tetragonal HfMoSi4 [P4/mmm], neutral Mo monovacancy, vs. pure elements, 24 atoms/cell
functional: BEEF-vdW
remark: doubtful: it includes the strain energy of another functional's geometry
formation energy E_f: 4.23 eV

CoNiCu3 [Imm2]
functional: HSE06
remark: doubtful: it includes the strain energy of another functional's geometry
ΔH_mix relative to Co2Cu3 (Immm) and Ni2Cu3 (Immm): -23.00 meV per atom